Computed values

rev-vdW-DF2 run on orthorhombic PtPd2Ge2 (010) in Cmc21, No. 36, slab thickness = 6.8 Å finished: DOS within ~0.2 eV of E_F = 0.368 states/eV per atom
HSE06 run on tetragonal CuBaGe3 in I4mm, No. 107, lanthanum at the barium position (La_{Ba}), 1 out of 5 (remark: doubtful) finished: substitutional energy = -0.46 eV
PBEsol run on Ga3Al2As4Sb in Cm finished: heat of formation = -0.30 eV/atom
BEEF-vdW run on orthorhombic Ga5Co2La in Immm, No. 71 (remark: doubtful: it includes the strain energy of another functional's geometry) finished: heat of formation = -0.41 eV/atom
PBEsol run on monoclinic SnAg8Sr3 in Cm, No. 8 finished: DOS within ~0.4 eV of E_F = 0.411 states/eV per atom
rVV10 run on tetragonal RuTaHf2 (110) in P4/mmm, No. 123, slab thickness = 11.3 Å finished: E_vac − E_F = 4.44 eV
r2SCAN+rVV10 run on tetragonal Pd5ScSi in P4/mmm, No. 123, indium at the silicon position (In_{Si}), 1 out of 4 finished: substitutional energy = 1.96 eV
r2SCAN run on rhombohedral AgCo2Ir in R-3m, No. 166 finished: minimum optical phonon frequency ω_min at the Γ point (imaginary modes negative) = 36.84 cm-1
HISS run on rhombohedral Ru3Te8 in R-3, No. 148 finished: calculated widest band gap in the vicinity of the Fermi level = 0.387 eV, calculated energy gap between occupied and unoccupied states = 0.000 eV
r2SCAN run on hexagonal AuMn3Ta2 in P63/mmc, No. 194 finished: V/N = 13.9 Å³ per atom
PET-OMat-S (machine-learned potential) run on monoclinic PbSn2Cd3As3Sb3 in Cm, No. 8 finished: G_VRH = 13.40 GPa, modulus of elasticity (Hill average) = 35.70 GPa, Γ-point frequency of the computational cell's topmost phonon branch = 205.4 cm-1, enthalpy of mixing ΔH_mix from the R3m end members CdSnAsSb and CdPbAsSb = -1.194 meV atom⁻¹, isotropic Poisson ratio (VRH) = 0.332, longitudinal sound speed in the polycrystalline material = 3.060 km s⁻¹
PBEsol run on cubic WNa2O4, neutral sodium antisite on the tungsten site (Na_{W}), 28 atoms/cell (remark: doubtful: the cell, or its vacuum, may be too small for this result) finished: avg. 1NN radial relaxation around the defect (+ outward, − inward) = 0.654 Å, displacement d_max of the most displaced host atom = 0.735 Å